Computed values

A surface N atom (bonded to 2 Si, and to Al of the adsorbate; level with the adsorbate-free surface's top heavy atom; one of 2 alike) beside reacted AlMe3 (split into CH3Al (on N) and 2 × CH3 (on Si)) on clean β-Si3N4(10-10) slab (surface concentration Γ = 0.76 nm⁻²) was studied in r²SCAN ΔSCF on r²SCAN+rVV10 geometries (remark: its lab check passed, but had no case like this; other products may be lower), where its N 1s BE (vs. E_vac of the adsorbate-free surface, one-point calibration to experiment) equals 402.54 eV, its N 1s chemical shift referenced to the substrate's own N 1s line equals -0.97 eV, its N 1s XPS shift due to initial-state effects, measured from the substrate's own peak equals -1.07 eV and its screening component of the substrate-referenced nitrogen 1s binding-energy shift equals 0.10 eV. Within HSE06 ΔSCF on r²SCAN+rVV10 geometries, an N atom (in C4H13N2OSn; bonded to 2 C and Sn, and to Hf of the surface) of the adsorbed product of the step O-Sn(NMe2)3* + H2O → O-Sn(NMe2)2(OH)* + HNMe2 (earlier: Sn(NMe2)4 binds at O-H and loses NMe2 as HNMe2) on hydroxylated monoclinic HfO2(-111), with 2.3 terminal OH and 2.3 bridging OH per nm² (coverage 0.76 per nm²) (remark: its lab check passed, but had no case like this; the product may have lower forms) is found to have a N 1s BE (vs. E_vac of the adsorbate-free surface, one-point calibration to experiment) of 403.60 eV.